Within r²SCAN, K3GdNb2O8 [P-3m1] is found to have a volume of 17.8 Å³ per atom.